1. Au(111) [Fm-3m]/GaSb(110) [F-43m] contact, fit 3: r2SCAN+rVV10 with HSE06 band edges (remark: this method failed a lab check: a barrier's change between two metals on one substrate) n-type Schottky barrier height 0.437 eV, p-type Schottky barrier height 0.178 eV; vs measured: Au on GaSb: Schottky barrier for electrons 0.61 eV (300 K, n-type, highest reported value), Schottky barrier for holes 0.07 eV (Fermi level above valence maximum at interface, from Schottky barrier data)
2. SrGe on top of SiGe(110): r2SCAN with HSE06 band edges n-type Schottky barrier height 0.533 eV, p-type Schottky barrier height 0.502 eV
3. ScSi on top of ZnS(110): r2SCAN with HSE06 band edges (remark: this method failed a lab check: a barrier's change between two contacts on one III–V crystal; this method failed a lab check: a barrier's change between two nitrides or other such compounds on Si or Ge) n-type Schottky barrier height 0.788 eV, p-type Schottky barrier height 2.57 eV
4. Pm-3m CoAl(110) on Pm-3m ScF3(110): r2SCAN+rVV10 with HSE06 band edges (remark: this method failed a lab check: a barrier's change between two metals on one substrate) n-type Schottky barrier height 2.49 eV, p-type Schottky barrier height 6.31 eV
5. Cmcm TiSi2(010) on P21/c HfO2(10-1), fit 2: r2SCAN+rVV10 with HSE06 band edges (remark: this method failed a lab check: a barrier's change between two metals on one substrate) n-type Schottky barrier height 1.51 eV, p-type Schottky barrier height 4.16 eV
6. LiZn(111) [Fd-3m]/ZnS(110) [F-43m] contact: r2SCAN+rVV10 with HSE06 band edges (remark: this method failed a lab check: a barrier's change between two metals on one substrate) n-type Schottky barrier height 1.28 eV, p-type Schottky barrier height 2.12 eV
7. HfC on top of ZnS(110): r2SCAN with HSE06 band edges (remark: this method failed a lab check: a barrier's change between two contacts on one III–V crystal; this method failed a lab check: a barrier's change between two nitrides or other such compounds on Si or Ge) n-type Schottky barrier height 1.36 eV, p-type Schottky barrier height 2.00 eV
8. ErAs on BeTe(110): r2SCAN with HSE06 band edges (remark: this method failed a lab check: a barrier's change between two contacts on one III–V crystal; this method failed a lab check: a barrier's change between two nitrides or other such compounds on Si or Ge; 4f levels left out) n-type Schottky barrier height 0.732 eV, p-type Schottky barrier height 1.68 eV
9. Na on top of InAlP2(001): r2SCAN with HSE06 band edges (remark: this method failed a lab check: a barrier's change between two contacts on one III–V crystal; this method failed a lab check: a barrier's change between two nitrides or other such compounds on Si or Ge) n-type Schottky barrier height 0.941 eV, p-type Schottky barrier height 1.29 eV
10. Fm-3m Au(111) on R-3c Ga2O3(0001): r2SCAN+rVV10 with HSE06 band edges (remark: this method failed a lab check: a barrier's change between two metals on one substrate) n-type Schottky barrier height 2.21 eV, p-type Schottky barrier height 2.42 eV; vs measured: Au on Ga2O3 (β): Schottky barrier for electrons 1.1 eV (n-type, e-beam evaporated contact, ideality factor 1.08, I-V)
11. Ru on InAs(001): r2SCAN with HSE06 band edges (remark: this method failed a lab check: a barrier's change between two contacts on one III–V crystal; this method failed a lab check: a barrier's change between two nitrides or other such compounds on Si or Ge) n-type Schottky barrier height -0.328 eV, p-type Schottky barrier height 0.577 eV
12. In(001) [I4/mmm]/MgF2(100) [P4_2/mnm] contact: r2SCAN+rVV10 with HSE06 band edges (remark: this method failed a lab check: a barrier's change between two metals on one substrate) n-type Schottky barrier height 1.96 eV, p-type Schottky barrier height 7.68 eV
13. YSi2(10-11) [P6/mmm]/AlN(11-20) [P6_3mc] contact: r2SCAN+rVV10 with HSE06 band edges (remark: this method failed a lab check: a barrier's change between two metals on one substrate) n-type Schottky barrier height 2.39 eV, p-type Schottky barrier height 3.26 eV
14. Ti5Ge3 on top of CdSe(0001): r2SCAN with HSE06 band edges (remark: this method failed a lab check: a barrier's change between two contacts on one III–V crystal; this method failed a lab check: a barrier's change between two nitrides or other such compounds on Si or Ge) n-type Schottky barrier height -0.691 eV, p-type Schottky barrier height 2.11 eV
15. Ta3Al2C(100) [P4_132]/InNbO4(11-1) [P2/c] contact, fit 2: r2SCAN+rVV10 with HSE06 band edges (remark: this method failed a lab check: a barrier's change between two metals on one substrate) n-type Schottky barrier height 0.863 eV, p-type Schottky barrier height 4.01 eV
16. Pd2B(010) [Pnnm]/MgO(100) [Fm-3m] contact: r2SCAN+rVV10 with HSE06 band edges (remark: this method failed a lab check: a barrier's change between two metals on one substrate) n-type Schottky barrier height 3.67 eV, p-type Schottky barrier height 3.03 eV
17. Ca on GaP(110): r2SCAN with HSE06 band edges (remark: this method failed a lab check: a barrier's change between two contacts on one III–V crystal; this method failed a lab check: a barrier's change between two nitrides or other such compounds on Si or Ge) n-type Schottky barrier height 1.01 eV, p-type Schottky barrier height 1.22 eV
18. CuSe2(010) [Pnnm]/MoO3(100) [Pnma] contact: r2SCAN+rVV10 with HSE06 band edges (remark: this method failed a lab check: a barrier's change between two metals on one substrate) n-type Schottky barrier height 0.286 eV, p-type Schottky barrier height 2.92 eV
19. Sm(0001) [P6_3/mmc]/BP(110) [F-43m] contact: r2SCAN+rVV10 with HSE06 band edges (remark: this method failed a lab check: a barrier's change between two metals on one substrate; 4f levels left out) n-type Schottky barrier height 1.33 eV, p-type Schottky barrier height 0.616 eV
20. ZrB12(100) [Fm-3m]/MgSiN2(010) [Pna2_1] contact, fit 2: r2SCAN+rVV10 with HSE06 band edges (remark: this method failed a lab check: a barrier's change between two metals on one substrate) n-type Schottky barrier height 2.49 eV, p-type Schottky barrier height 3.10 eV
21. TaN(100) [Fm-3m]/Ga3PO7(11-20) [R3m] contact: r2SCAN+rVV10 with HSE06 band edges (remark: this method failed a lab check: a barrier's change between two metals on one substrate) n-type Schottky barrier height 0.904 eV, p-type Schottky barrier height 4.56 eV
22. WC(11-20) [P-6m2]/CaCO3(0001) [R-3c] contact: r2SCAN+rVV10 with HSE06 band edges (remark: this method failed a lab check: a barrier's change between two metals on one substrate) n-type Schottky barrier height 3.63 eV, p-type Schottky barrier height 3.51 eV
23. I4/mcm Pt3Ge(112) on P-3m1 MgO2H2(0001), fit 2: r2SCAN+rVV10 with HSE06 band edges (remark: this method failed a lab check: a barrier's change between two metals on one substrate) n-type Schottky barrier height 3.65 eV, p-type Schottky barrier height 2.90 eV
24. Nb2AlC(0001) [P6_3/mmc]/GaN(10-10) [P6_3mc] contact: r2SCAN+rVV10 with HSE06 band edges (remark: this method failed a lab check: a barrier's change between two metals on one substrate) n-type Schottky barrier height 1.08 eV, p-type Schottky barrier height 2.12 eV
25. TiN(100) [Fm-3m]/CaAgP(10-10) [P-62m] contact: r2SCAN+rVV10 with HSE06 band edges (remark: this method failed a lab check: a barrier's change between two metals on one substrate) n-type Schottky barrier height 0.156 eV, p-type Schottky barrier height -0.0140 eV
26. Ni(111) on LiF(001) (rock salt structure): r2SCAN+rVV10 with HSE06 band edges n-type Schottky barrier height 6.44 eV
27. NbGe2(10-10) [P6_222]/ZnSe(110) [F-43m] contact: r2SCAN+rVV10 with HSE06 band edges (remark: this method failed a lab check: a barrier's change between two metals on one substrate) n-type Schottky barrier height 1.01 eV, p-type Schottky barrier height 1.33 eV
28. Ti3Al(0001) [P6_3/mmc]/CrI3(0001) [R-3] contact: r2SCAN+rVV10 with HSE06 band edges (remark: this method failed a lab check: a barrier's change between two metals on one substrate) n-type Schottky barrier height 0.703 eV, p-type Schottky barrier height 0.776 eV
29. Na on top of In2AsP(001): r2SCAN with HSE06 band edges (remark: this method failed a lab check: a barrier's change between two contacts on one III–V crystal; this method failed a lab check: a barrier's change between two nitrides or other such compounds on Si or Ge) n-type Schottky barrier height -0.289 eV, p-type Schottky barrier height 1.04 eV
30. Os on top of GaP(001): r2SCAN with HSE06 band edges (remark: this method failed a lab check: a barrier's change between two contacts on one III–V crystal; this method failed a lab check: a barrier's change between two nitrides or other such compounds on Si or Ge) n-type Schottky barrier height 0.994 eV, p-type Schottky barrier height 1.24 eV
31. P21/c MoO2(010) on R-3c Al2O3(0001): r2SCAN+rVV10 with HSE06 band edges (remark: this method failed a lab check: a barrier's change between two metals on one substrate) n-type Schottky barrier height 6.60 eV, p-type Schottky barrier height 1.59 eV
32. P4/mmm NbRu(111) on Pmc21 AlGaN2(100) [wurtzite (11-20)]: r2SCAN+rVV10 with HSE06 band edges (remark: this method failed a lab check: a barrier's change between two metals on one substrate) n-type Schottky barrier height 1.79 eV, p-type Schottky barrier height 2.60 eV